r2SCAN+rVV10 run on Ca2MoN3 (P-1) finished: V/N = 14.9 Å³ per atom
r2SCAN+rVV10 run on PaTe (Pm-3m) finished: V/N = 26.6 Å³ per atom
r2SCAN+D4 run on ZrCu2Br3Cl3 (R3) finished: V/N = 25.2 Å³ per atom
r²SCAN run on CsPtTl (P21/m), no spin finished: V/N = 35.4 Å³ per atom
r²SCAN run on SmMnSbO (P4/nmm) finished: V/N = 20.3 Å³ per atom
r²SCAN run on Zn3Co2Sc (P6/mmm), spin polarization neglected finished: V/N = 14.0 Å³ per atom
HSE run on Cd3LiKO4 (Cm) finished: V/N = 15.2 Å³ per atom
r²SCAN run on Ga2CaN2 (P63/mmc) finished: V/N = 13.2 Å³ per atom